Computed values

Task: estimate the HSE06 result for BaIr$_{4}$Si$_{4}$ (I4/m) (remark: doubtful: it includes the strain energy of another functional's geometry).
Answer: heat of formation -0.9 eV atom⁻¹

Task: estimate the r2SCAN result for K$_{2}$TaNbO$_{6}$ (Imm2) (remark: doubtful).
Answer: hole eff. mass (directional harmonic avg.) 1.489 m_e

Task: estimate the r2SCAN result for YTaN$_{2}$ (Pnma).
Answer: lattice parameter a 5.651 angstrom, lattice parameter b 3.227 angstrom, unit-cell parameter c 11.00 angstrom, calculated density 9.862 g/cm^3, mean NN distance 2.170 angstrom and separation of the closest pair of atoms 2.019 angstrom

Task: estimate the PBEsol result for MoPt$_{5}$Cu$_{4}$(101) surface (P4/mmm) (8.2 Å film).
Answer: work function φ 5.1 eV

Q: What does r²SCAN+rVV10 give for CaMnF$_{6}$ (C2/m)?
A: The magnetization M is 0.4 μB/atom.

Q: What does r2SCAN give for LiSnBr$_{3}$(010) surface (P2$_{1}$/m) (8.6 Å film)?
A: The E$_{vac}$ − E$_{VBM}$ is 6.4 eV.

Task: estimate the HSE06 result for a neutral Cd interstitial in Mg2CdZn4O7 (Cm) (28-atom cell).
Answer: calculated widest gap in the density of states around E$_{F}$ 2.261 eV and calculated HOMO-LUMO gap 2.261 eV

Q: What does r2SCAN give for CuGaSTe(010) surface (Cc) (12.0 Å film)?
A: The E$_{vac}$ − E$_{VBM}$ is 5.2 eV.

Q: What does PBEsol give for europium-site lutetium in EuAu$_{5}$ (P6/mmm) (1 in 6)?
A: The substitution energy E$_{sub}$ is 0.8 eV.

Q: What does HSE06 give for tantalum-site antimony (site 2 of 2) in Ta$_{3}$CrSe$_{8}$ (P$\bar{6}$m2) (1 in 9) (remark: not the ground state; doubtful: it includes the strain energy of another functional's geometry)?
A: The substitution energy E$_{sub}$ is 4.0 eV.

Task: estimate the SevenNet-0 (machine-learned potential) result for molybdenum-site tungsten (11-fold site) in Mo$_{3}$Al$_{8}$ (C2/m) (1 in 9) (remark: doubtful: it relaxed to a cell whose proportions differ from the given one's by over 8%).
Answer: substitution energy E$_{sub}$ 0.5 eV

Task: estimate the SevenNet-0 (machine-learned potential) result for aluminum-site tin (site 2 of 3) in Sr$_{2}$AuAg$_{3}$Al$_{4}$ (C222) (1 in 12).
Answer: substitution energy E$_{sub}$ -0.1 eV

Q: What does HSE06 give for neutral antisite aluminum on the titanium sublattice in TiNbCo$_{4}$Al$_{2}$ (P$\bar{4}$m2) (32-atom cell)?
A: The D(E) averaged from about 0.4 eV below to about 0.4 eV above E$_{F}$ is 0.530 states/eV per atom.

Q: What does HSE06 give for In$_{3}$GaN$_{2}$As$_{2}$(010) surface (Cm) (5.7 Å film)?
A: The calculated direct band gap is 1.449 eV.

Task: estimate the HSE06 result for Pb$_{2}$SnSSe$_{2}$ (P$\bar{3}$m1).
Answer: calculated direct band gap 0.415 eV

Task: estimate the vdW-DF2 result for aluminum-site lead (site 3 of 3) in RuNi$_{4}$Al$_{5}$ (P4/mmm) (1 in 20).
Answer: D(E) averaged from about 0.4 eV below to about 0.4 eV above E$_{F}$ 0.485 states/eV per atom

Task: estimate the r2SCAN result for Nb$_{4}$ZnC$_{2}$P (Amm2).
Answer: calculated band gap 0.0 eV

Task: estimate the r2SCAN result for Fe$_{2}$Co$_{5}$Si(100) surface (Pbam) (9.6 Å film).
Answer: surface energy γ 2.5 J/m^2

Q: What does HSE06 give for neutral antisite ruthenium on the vanadium sublattice (site 2 of 2) in V$_{2}$Ru$_{5}$Ir (Amm2) (32-atom cell, from the pure elements) (remark: doubtful: it includes the strain energy of another functional's geometry)?
A: The energy of formation is 0.4 eV.

Q: What does SevenNet-l3i5 (machine-learned potential) give for cadmium-site indium (site 2 of 2) in BeCd$_{3}$O$_{4}$ (Pmn2$_{1}$) (1 in 12)?
A: The substitution energy E$_{sub}$ is -1.1 eV.

Task: estimate the LDA result for indium-site titanium (next to 3 As and 1 P) in In$_{4}$Ga$_{3}$P$_{3}$As$_{4}$ (Cm) (1 in 12) (remark: doubtful: it includes the strain energy of another functional's geometry).
Answer: substitution energy E$_{sub}$ -0.1 eV

Q: What does PBEsol give for Ge$_{6}$SiC(010) surface (Cm) (9.4 Å film)?
A: The work function φ is 4.5 eV.

Task: estimate the EAM (force field) result for AgCu$_{4}$ (P4/nmm).
Answer: V/N 13 Å³/atom

Task: estimate the r2SCAN result for Ta$_{2}$Nb$_{7}$(010) surface (C2/m) (7.0 Å film).
Answer: D(E) averaged from about 0.2 eV below to about 0.2 eV above E$_{F}$ 1.234 states/eV per atom

Task: estimate the HISS+SOC result for BeGeN$_{2}$(010) surface (Pna2$_{1}$) (11.8 Å film).
Answer: conduction band minimum below the vacuum level 2.7 eV

Q: What does vdW-DF3-opt1 give for the (10-11) surface of W6Ni7 (R-3m) (12.1 Å film)?
A: The work function φ is 4.8 eV.

Q: What does MGGAC give for a slab model of the (100) surface of HfWSi (about 10 Å thick)?
A: The work function φ is 3.5 eV.

Task: estimate the vdW-DF-cx result for In$_{5}$CN$_{4}$ (I4/m) (remark: doubtful: it includes the strain energy of another functional's geometry).
Answer: heat of formation 0.3 eV atom⁻¹

Q: What does GAM give for germanium-site zinc in BaMgAgGe$_{2}$ (I$\bar{4}$m2) (1 in 18)?
A: The D(E) averaged from about 0.4 eV below to about 0.4 eV above E$_{F}$ is 0.338 states/eV per atom.

Task: estimate the r²SCAN+D3(BJ)-ATM+SOC result for tantalum-site hafnium in Ta$_{2}$Mo$_{9}$ (P$\bar{1}$) (1 in 6).
Answer: D(E) averaged from about 0.4 eV below to about 0.4 eV above E$_{F}$ 0.471 states/eV per atom

Task: estimate the rev-vdW-DF2 result for bismuth-site antimony in Zr$_{2}$BiAs (P6$_{3}$/mmc) (1 in 8) (remark: doubtful: it includes the strain energy of another functional's geometry).
Answer: substitution energy E$_{sub}$ -0.7 eV

Task: estimate the r²SCAN+rVV10 result for Rb$_{2}$LiCoCl$_{6}$(11$\bar{2}$0) surface (P$\bar{3}$m1) (6.8 Å film).
Answer: E$_{vac}$ − E$_{VBM}$ 6.5 eV